[GGA-PBEsol] RbCaClBr₂ (space group #63): calculated minimum direct energy gap = 4.630 eV
[r2SCAN meta-GGA] SiCl₃ (space group #148), strained +2.25% in shear between [11̄00] and [112̄0]: calculated minimum direct energy gap = 5.825 eV
[SG4] Li₂CdSiSe₂Te₂ (space group #42): calculated minimum direct energy gap = 0.942 eV
[CAM-B3LYP] K₂PbSnGeTe₄ (space group #8): calculated minimum direct energy gap = 4.020 eV, median optical transition energy E_med = 6.592 eV
[r2SCAN meta-GGA] CdS2O7 (space group P-1), on the lattice of MgS2O7: calculated minimum direct energy gap = 5.402 eV
[PBEsol+D3(BJ)] LiAgB₂S₄ (space group #82), strained +2.25% in shear between [110] and [001]: calculated minimum direct energy gap = 2.527 eV
[optB88-vdW] C₂₆H₁₈N₄Ni (space group #36), at p = 4 GPa: calculated minimum direct energy gap = 1.165 eV
[rev-vdW-DF2] Ba₂SbTaO₆ (space group #148), at p = 6 GPa: calculated minimum direct energy gap = 1.584 eV